Simulation summary

With r2SCAN+D3(BJ), we obtain for Ti2Ga3B in Imm2, no. 44 a density of electronic states g(E) within roughly 0.4 eV on either side of the Fermi level of 0.299 states/eV per atom.
With LDA, we obtain for Nb6TeSe in Pm-3, no. 200 a density of electronic states g(E) within roughly 0.4 eV on either side of the Fermi level of 0.553 states/eV per atom and a ΔH_mix relative to Nb3Te (Pm-3n) and Nb3Se (Pm-3n) of 19.16 meV per atom.
With HSE06, we obtain for Ba2Sr2Mg4Si3Ge in I4mm, no. 107 a density of electronic states g(E) within roughly 0.4 eV on either side of the Fermi level of 0.070 states/eV per atom and a ΔH_mix relative to BaSrMg2Si2 (P4mm) and BaSrMg2Ge2 (P4mm) of -0.335 meV per atom.
With r2SCAN, we obtain for TiCrRu4Ir2 in Cmmm, no. 65 a density of electronic states g(E) within roughly 0.4 eV on either side of the Fermi level of 0.938 states/eV per atom and a maximum phonon frequency at Γ (simulation cell) of 245.3 cm⁻¹.
With vdW-DF-cx, we obtain for Ti6Nb2VZn3 in Cmmm a density of electronic states g(E) within roughly 0.4 eV on either side of the Fermi level of 1.272 states/eV per atom.
With HSE06, we obtain for In4Ga2N5As in P3m1, no. 156 a density of electronic states g(E) within roughly 0.4 eV on either side of the Fermi level of 0.092 states/eV per atom.
With r2SCAN+rVV10, we obtain for Ti4SnGeAs2Te4 in I-42m, no. 121 a density of electronic states g(E) within roughly 0.4 eV on either side of the Fermi level of 0.491 states/eV per atom.
With r2SCAN+rVV10, we obtain for MnRuNiGa in I-4m2, no. 119 a density of electronic states g(E) within roughly 0.4 eV on either side of the Fermi level of 0.472 states/eV per atom, a degree of spin polarisation around EF of 71.63 % and a largest atomic spin magnetic moment of 3.502 Bohr magnetons.
Calculations on Ti4MoWAl6 in C2/m (-0.8% uniaxial strain along [010]) with SCAN+rVV10 yield a density of electronic states g(E) within roughly 0.4 eV on either side of the Fermi level of 0.597 states/eV per atom.
With HSE06, we obtain for Y3ScC2 in R-3m, no. 166 a density of electronic states g(E) within roughly 0.4 eV on either side of the Fermi level of 0.512 states/eV per atom, a GH of 38.75 GPa, a Young's modulus (Voigt–Reuss–Hill average) of 98.64 GPa, a C11 of 176.5 GPa, a C12 of 48.63 GPa and a C13 of 24.47 GPa.
With optPBE-vdW, we obtain for BaAg3Pb in Fmm2, no. 42 a density of electronic states g(E) within roughly 0.4 eV on either side of the Fermi level of 0.484 states/eV per atom.
With r2SCAN+rVV10, we obtain for LiPd2Ni9 in P-3m1, no. 164 (on the lattice of LiPd2Cu9) a density of electronic states g(E) within roughly 0.4 eV on either side of the Fermi level of 0.873 states/eV per atom, a degree of spin polarisation around EF of -66.57 % and a largest atomic spin magnetic moment of 0.834 Bohr magnetons.
Calculations on Zr3Ti6CN2 in C2/m, no. 12 with HSE06 yield a density of electronic states g(E) within roughly 0.4 eV on either side of the Fermi level of 0.466 states/eV per atom.
With WC, we obtain for Bi-IV in Cmce, no. 64 a density of electronic states g(E) within roughly 0.4 eV on either side of the Fermi level of 0.543 states/eV per atom.
With HSE06, we obtain for CoV in P4/mmm, no. 123 a density of electronic states g(E) within roughly 0.4 eV on either side of the Fermi level of 0.844 states/eV per atom.
With PBEsol, we obtain for SbGaAlAs3 in C2221, no. 20 a density of electronic states g(E) within roughly 0.4 eV on either side of the Fermi level of 0.303 states/eV per atom.
With HSE06+D3(BJ), we obtain for V2Se in P4/nmm, no. 129 a density of electronic states g(E) within roughly 0.4 eV on either side of the Fermi level of 0.482 states/eV per atom.
Calculations on LuScB4 in Pmmm with r2SCAN yield a density of electronic states g(E) within roughly 0.4 eV on either side of the Fermi level of 0.267 states/eV per atom and a ΔH_mix relative to ScB2 (P6/mmm) and LuB2 (P6/mmm) of 7.862 meV per atom.
Calculations on α-Sn in Fd-3m with rSCAN yield a density of electronic states g(E) within roughly 0.4 eV on either side of the Fermi level of 0.061 states/eV per atom.
With vdW-DF-cx, we obtain for AuAg2In in F222, no. 22 a density of electronic states g(E) within roughly 0.4 eV on either side of the Fermi level of 0.293 states/eV per atom.
Calculations on ZrTaC2 in P-3m1, no. 164 with OFR2 yield a density of electronic states g(E) within roughly 0.4 eV on either side of the Fermi level of 0.255 states/eV per atom.
With MN12-L, we obtain for Ti2IrPtGe2 in P-4m2, no. 115 a density of electronic states g(E) within roughly 0.4 eV on either side of the Fermi level of 0.843 states/eV per atom.
With r2SCAN, we obtain for PtRhCuAl3 in I4/mmm a density of electronic states g(E) within roughly 0.4 eV on either side of the Fermi level of 0.358 states/eV per atom and a maximum phonon frequency at Γ (simulation cell) of 345.7 cm⁻¹.
Calculations on CoSn2 in Fm-3m, no. 225 with r2SCAN yield a density of electronic states g(E) within roughly 0.4 eV on either side of the Fermi level of 0.552 states/eV per atom and a maximum phonon frequency at Γ (simulation cell) of 198.5 cm⁻¹.